Task: estimate the HSE06 result for Zr2BiAs [R-3m, no. 166].
Answer: elastic Debye temperature 291.3 K

Task: estimate the PBEsol result for Au2NiSn [P4/mmm, no. 123].
Answer: elastic Debye temperature 172.2 K

Q: What does r²SCAN give for Lu2SiSe [R-3m, no. 166]?
A: The elastic Debye temperature is 284.3 K.

Q: What does r²SCAN give for Mo2RhCo [P4/mmm, no. 123]?
A: The elastic Debye temperature is 503.6 K.

Task: estimate the HSE06 result for V3Al [Cmcm, no. 63].
Answer: elastic Debye temperature 537.5 K

Q: What does PBEsol give for MnAu3 [Pm-3m, no. 221] (remark: not the ground state)?
A: The elastic Debye temperature is 168.8 K.

Q: What does PBEsol give for Ta5V3N8 [Amm2, no. 38]?
A: The elastic Debye temperature is 652.7 K.

Q: What does PBEsol give for MgSc2HfO6 [R-3, no. 148]?
A: The elastic Debye temperature is 534.2 K.

Q: What does r²SCAN give for BaHfNb2O8 [P-3m1, no. 164]?
A: The elastic Debye temperature is 287.4 K.

Q: What does PBEsol give for SrZnSi [P-6m2, no. 187]?
A: The elastic Debye temperature is 350.9 K.

Q: What does HSE06 give for Sb4N6O [Pnnm, no. 58]?
A: The elastic Debye temperature is 294.4 K.

Task: estimate the r²SCAN result for ordered ZrVSi0.25Ge0.75 [Pm, no. 6].
Answer: elastic Debye temperature 482.8 K

Q: What does PBEsol give for Cs2TeCl4Br2 [I4/mmm, no. 139]?
A: The elastic Debye temperature is 130.0 K.

Task: estimate the PBEsol result for Rh6PdPt [Cmmm, no. 65].
Answer: elastic Debye temperature 452.9 K

Task: estimate the HSE06 result for ZrIn2Ga [I4/mmm, no. 139].
Answer: elastic Debye temperature 346.1 K

Task: estimate the r²SCAN result for Mg2CuAlTe4 [I-42m, no. 121].
Answer: elastic Debye temperature 216.3 K